Computed values

Crystal	Symmetry	Case	lab value	Theory	Remark	Result
In2MnZnF6	Fm-3m	-	-	HSE06	-	magnetic moment per atom 0.50 μB/atom
InB$_5$PSb$_5$	P3m1, trigonal	-	-	PBEsol	-	volume per atom 19.1 A^3/atom
Ba$_2$Se$_3$	P$\bar{1}$, triclinic	-	-	r2SCANh	-	volume per atom 34.2 A^3/atom
FeBiO$_4$	I4$_1$/a, tetragonal	-	-	PBEsol	-	lowest optical phonon frequency at Γ (imaginary shown as negative) 76.71 cm⁻¹
ordered Al$_{0.8}$Ga$_{0.2}$N	I$\bar{4}$m2, tetragonal	-	-	OFR2	-	conduction-band effective mass 0.38 m_e
Cs$_5$AuO$_2$Te	P4/mmm, tetragonal	uniaxial strain ε = +0.75% along [001]	-	r2SCAN	doubtful	conduction-band effective mass 1.04 m_e
Cu$_2$PtAl$_3$	P4/mmm, tetragonal	-	-	HSE06	-	volume per atom 13.8 A^3/atom
YGa$_{12}$	Fm$\bar{3}$m, cubic	-	-	r2SCAN	-	N(E) within ~0.4 eV of E$_F$ 0.174 states/eV per atom; arithmetic mean of the Voigt and Reuss shear moduli 25.00 GPa; VRH Young's modulus 65.80 GPa; C$_{11}$ 74.90 GPa; C$_{12}$ 51.98 GPa; C$_{44}$ 41.84 GPa
Pd$_2$Cu$_2$Ag$_3$	Cm, monoclinic	+3% biaxial strain in (010), no Poisson relaxation	-	EAM (force field)	-	ΔE vs. the undeformed cell 20.91 meV atom⁻¹; half-trace of the in-plane stress tensor (compression negative) 6.750 GPa
HgZnSSe	P6$_3$mc, hexagonal	-	-	Hartree-Fock	-	energy at which optical absorption first reaches 10 per micrometre 7.653 eV; power reflection coefficient at 589 nm 10.41 %; index of refraction n for 589 nm light 1.953; optical extinction coefficient at a wavelength of 589 nm 0.000; index of refraction n for 193 nm light 2.217; optical extinction coefficient at a wavelength of 193 nm 0.000
eta-Mn$_3$N$_2$	-	ferromagnetic	Mn3N2 (tetragonal, I4/mmm): a = 2.974, c = 12.126 Å	r2SCAN	-	lattice parameter a 2.938 Å; c 12.07 Å; calculated density 6.148 g cm⁻³; mean distance to the closest neighbouring atom 1.998 Å
MnRu$_2$As	P4/mmm, tetragonal	120° spin spiral	-	PBEsol	doubtful	energy relative to the solution from a ferromagnetic initial guess 57.97 meV per Mn atom